Simulation summary

* ionizing electron–CF$_3$CHFCF$_3$ collision in the gas phase that yields the CF$_3$CHF cation, a neutral CF$_3$ fragment and 2 free electrons, parent molecule: 1,1,1,2,3,3,3-heptafluoropropane: ωB97M-V//ωB97X-D3(BJ) thermochemical threshold E$_{th}$(0 K) 13.55 eV
* gas-phase reaction Y(dmp)3 → Y(dmp)2 + dmp, dmp: 3-dimethylaminopropyl: ωB97M-V//PBE0-D3(BJ) (remark: not checked against measurements; the functionals disagree widely) DH_298 (bond dissociation enthalpy) 360.7 kJ mol⁻¹, G(products) − G(reactants) at 298 K and 1 bar 291 kJ mol⁻¹, G(products) − G(reactants) at 500 K and 1 bar 243 kJ mol⁻¹, G(products) − G(reactants) at 700 K and 1 bar 196 kJ mol⁻¹
* Ti(NMe2)4 adsorbed on Si0.5Ge0.5(100)-(2×1), with one H on each dimer atom, coverage 0.82 per nm², intact: r²SCAN+rVV10 (remark: not checked against measurements; one random arrangement of the alloy) E$_{slab}$+ads − E$_{slab}$ − E$_{ads}$,free -0.65 eV
* amorphous phase of Al$_2$SiO$_5$, reaction Si-O + H2O → Si-OH + H-O of one molecule with one Si-O bond, for one representative 1.61 Å Si–O bond, attacked Si coordinated by 4 O, leaving O by 2 Si, Si–O–Si angle 144°: r²SCAN on r²SCAN+rVV10 geometries (remark: barely checked against measurements; a learned potential made the glass; other bonds change too; probably about 0.2 eV too low, to judge by coupled cluster on molecules; the search is unsure in glasses with a metal; the highest of 2 saddles; a higher saddle may lie on the way) transition state energy E$_{TS}$ (referenced to the free gas and pristine glass) 1.44 eV
* amorphous In-Ga-Zn-O (In:Ga:Zn = 2:1:1), O atom (bonded to 3 In and 1 Zn; 3.50 Å from the defect) (the higher in coupling of 2 such) at an O vacancy (charge 0; the missing O was bonded to 2 In and 1 Ga; nearest metals Ga at 1.6 Å, In at 1.7 Å, In at 2.2 Å, Zn at 3.8 Å and In at 3.9 Å): DFT-r2SCAN (remark: such values missed their lab check; a learned potential made the glass) ¹⁷O quadrupole coupling constant (C_Q) 2.21 MHz, EFG asymmetry parameter η 0.86
* ZrO$_2$ + 6.25 at.% Y + 6.25 at.% Nb (cation basis), orthorhombic Pbca, antipolar, zero pressure, one Zr$_{28}$Y$_2$Nb$_2$O$_{64}$ SQS: r²SCAN+rVV10 V/N$_{cation}$ 33.76 Å3
* hexagonal Re$_2$Hf (P6$_3$/mmc, hexagonal), at the r2SCAN equilibrium geometry: DFT-r2SCAN v$_F$ (Fermi-surface average) 4.45 ×10⁵ m/s
* Cl penetration TS at NiSi(111) (Ni/Si-terminated), axes b < a < c, 1.3 Cl atoms/nm², between its most stable site on the surface and that 2.15 to 4.3 Å deep: rev-vdW-DF2 (remark: a whole plane shifted sideways, so it may depend on the slab's size; the saddle leads to a state with a displaced host atom) shortest Cl–Ni distance 2.08 Å
* gas-phase conversion of WOF$_4$ to WO(SiH$_3$)F$_3$ via silylation by Si$_2$H$_6$ with release of SiH$_3$F: ωB97X-D3(BJ) transition-state entropy at 298 K and 1 bar (relative to the separated reactants, singlet path) -150.5 J/(mol K), zero-point contribution to the transition-state enthalpy (relative to the separated reactants, singlet path) 4.3 kJ/mol
* hexagonal Ru (P6$_3$/mmc, hexagonal), (11-26)-oriented surface, miscut from (0001), without reconstruction: r²SCAN+rVV10 on rescaled PBEsol geometries (remark: not checked against measurements; run without spin, though a magnetic state lies lower) surface formation energy 3.76 J/m^2
* interstitial Rh in amorphous Ru$_{70}$Ta$_{30}$, relaxed from the largest voids, site-averaged: DFT-r2SCAN (remark: not checked against measurements; a learned potential made the glass; other atoms move most in some hops) transition-state solution energy for the easiest hop, relative to bulk rhodium 1.53 eV
* gas-phase dissociative electron attachment e⁻ + PH2(NEtMe) → PH(NEtMe) + H⁻: ωB97M-V//ωB97X-D3(BJ) (remark: not checked against measurements) thermochemical threshold E$_{th}$(0 K) 2.37 eV